DFT results

Within LDA (VWN), Sb₂Se₂Te (R-3m) (uniaxially strained by -1.5% along [1-100]) (remark: doubtful: the gap is so narrow that the bands may be crossed or inverted) is found to have a computed Eg^dir of 0.059 eV.
Li₂LaBiS₄ (C2/m) was studied in GW (G0W0 from PBEsol), where its computed Eg^dir equals 3.128 eV.
Within HSE06@PBE, ZnGeN2 (R-3m) (+1.5% biaxial strain in the (10-10) plane, other dimensions held) is found to have a computed Eg^dir of 1.949 eV. In experiments on unstrained ZnGeN2 (Pna21), the band gap is 3.2 eV.
orthorhombic BaI₂ (Pnma) was studied in PBE0, where its computed Eg^dir equals 5.176 eV.
TlAlPAs (Pmm2) was studied in HSE06, where its computed Eg^dir equals 0.847 eV.
Within HSE06@PBE, LiNbO3-type LiTaO₃ ((11-20) biaxial strain, ε∥ = +2.4%, ε⊥ = 0) is found to have a computed Eg^dir of 5.552 eV. As measured, unstrained LiTaO3 (R3c) has a smallest direct gap of 4.9 eV (298 K).
An atomically thin sheet of GeSe (biaxial strain ε∥ = +1.5%) was studied in PBE, where its computed Eg^dir equals 1.022 eV.
YSc2GaN4 (R3m) (on the lattice of YSc2InN4) was studied in r²SCAN, where its computed Eg^dir equals 1.902 eV.
elpasolite Cs₂NaYCl₆ was studied in HSE06, where its computed Eg^dir equals 6.603 eV.
An atomically thin sheet of WMoS₂Te₂ (biaxial strain ε∥ = +1%) was studied in LDA, where its computed Eg^dir equals 1.145 eV.
Within HSE06@PBE, Ga₃P₂As (Cc) ((001) plane strained biaxially by -3%) is found to have a computed Eg^dir of 2.380 eV.
Within PBE, HfTi3O8 (P2) (+2% biaxial strain in the (001) plane) is found to have a computed Eg^dir of 2.695 eV.
Within r²SCAN, calcite-type SrCO3 (R-3c) is found to have a computed Eg^dir of 5.466 eV.
Within HSE06@PBE, Be₄I₅Br₃ (P1) ((001) plane strained biaxially by -1%) is found to have a computed Eg^dir of 5.344 eV.
RbAlO₂ (Fd-3m) ((110) biaxial strain, ε∥ = +3%, ε⊥ = 0) was studied in HSE06@PBE, where its computed Eg^dir equals 4.615 eV.
WO3 (Pm-3m) was studied in GW (G0W0 from PBE), where its computed Eg^dir equals 2.001 eV. Experiment gives WO3 (P21/c) a smallest direct gap of 3.5 eV (direct optical gap, photoelectrochemical).
An atomically thin sheet of GeBi₂Te₄ (biaxial strain ε∥ = +2%) was studied in PBE, where its computed Eg^dir equals 1.110 eV.
Ba₃SnTi₂O₉ (P4/mmm) was studied in PBEsol, where its computed Eg^dir equals 1.968 eV.
Within PBE, Ba3ZrTi2O9 (Pmm2) (+1.12% shear strain between [100] and [010]) is found to have a computed Eg^dir of 2.546 eV.
Within HSE06@PBE, CsKF2 (P4/mmm) is found to have a computed Eg^dir of 7.229 eV.
Within HSE06@PBE, HfZrGeSiO₈ (I-4) (uniaxially strained by +1.5% along [100]) is found to have a computed Eg^dir of 6.199 eV.
reidite (ZrSiO4) (I41/a) (-1% biaxial strain in the (001) plane) was studied in HSE06@PBE, where its computed Eg^dir equals 6.514 eV.
Within HSEsol, Sc₅YN₆ (P2/m) is found to have a computed Eg^dir of 0.803 eV.
Within HSE06, InScN₂ (P-4m2) is found to have a computed Eg^dir of 3.029 eV.